Computed values

PBEsol0 predicts that a neutral Br vacancy (6-fold site) in Tl5Br3I2 [C2/m] (30-atom cell) has a calculated maximum gap around the Fermi energy of 1.965 eV, a net μ_spin per cell of 1 μB and a max. atomic spin moment m_s of 0.035 μB. hybrid DFT (HSE06) gives a slab model of the (110) surface of potassium sodium antimonide (KNa2Sb) (t ≈ 8 Å, outermost Na atoms replaced with Li) a VBM depth below vacuum of 3.66 eV. hybrid DFT (HSE06) predicts that ordered Ta0.5Nb0.5O2F [Imm2] has a density of 5.168 g/cm3, an average nearest-neighbor distance ⟨d_NN⟩ of 1.923 angstrom, a Ta–neighbour distance averaged over the 6 closest atoms of 1.961 angstrom and a Nb–neighbour distance averaged over the 6 closest atoms of 1.974 angstrom. SevenNet-0 (machine-learned potential) predicts that neutral antisite platinum on the iron sublattice (Pt_Fe) in FePt4Ni3 intermetallic [I4/mmm] (32 atoms per supercell, pure elements as reference) has an energy of formation of 0.53 eV. hybrid DFT (HSE06) gives tellurium substituting for selenium (Te_Se) (site 2 of 2) in ordered Cd0.5Zn0.5S0.25Se0.75 [Amm2] (1 out of 12) (remark: doubtful: it includes the strain energy of another functional's geometry) a substitution energy E_sub of 0.59 eV. rMS-RPBEl predicts that a (111)-oriented surface of VRu3 intermetallic [Pm-3m] (film thickness 13.0 Å) has an electron work function of 4.62 eV. PET-MAD-S 1.6 (machine-learned potential) gives Ag substituting for Ti (13-fold site) in ZrTi4Ir [C2/m] (1 in 24) a substitution energy E_sub of 0.65 eV. PET-OMat-S (machine-learned potential) gives a (001)-oriented surface of iridium bismuth phosphide (IrBiP) [P21/c] (film thickness 8.8 Å) a γ_surf of 0.95 J m⁻². DFT-LDA gives MgGeP2 (magnesium germanium phosphide) [I-42d] a calculated maximum gap around the Fermi energy of 1.258 eV and a calculated E_LUMO − E_HOMO of 1.258 eV. As measured, MgGeP2 (sphalerite, F-43m) has a band gap of 2.0 eV. DFT (r2SCAN) gives the (100) surface of LaGaAl3 [I4mm] (10.6 Å film) (remark: doubtful) a D(E) averaged from about 0.2 eV below to about 0.2 eV above E_F of 0.482 states/eV per atom. hybrid DFT (HSE06) gives a (100)-oriented surface of lanthanum nickel gallium silicide (La2NiGaSi2) [Imm2] (film thickness 8.3 Å) a calculated bandgap energy of 0.00 eV. HISS gives the neutral silicon self-interstitial (Si_i) in PdSb4Si2Ti8 [C2] (30 atoms per supercell) a D(E) averaged from about 0.4 eV below to about 0.4 eV above E_F of 0.450 states/eV per atom. DFT (r2SCAN) predicts that AgFSrTe [P4/nmm] has a V/N of 22.7 Å3/atom. LDA (VWN) predicts that the (100) surface of AgIBr2 [C2/m] (3.7 Å film) (remark: doubtful: it includes the strain energy of another functional's geometry) has a γ_surf of 0.17 J m⁻². DFT (r2SCAN) predicts that a neutral missing calcium atom (v_Ca) in strontium calcium gold silicide (SrCaAuSi3) [Fmmm] (24 atoms per supercell, pure elements as reference) has an energy of formation of 3.47 eV. DFT (PBEsol) gives Cu2GeNiS4 [Fmm2] (remark: doubtful) a magnetic moment of 0.05 μ_B/atom.